DFT results

4H-zinc sulfide, starting from P63mc structure 2 by rev-vdW-DF2 (remark: doubtful: it includes the strain energy of another functional's geometry) => total energy with respect to the P63mc structure (form 1) 0.69 meV per atom
6H-silicon carbide, starting from P63mc structure 2 by DFT (PBE) => total energy with respect to the P63mc structure (form 1) -0.02 meV per atom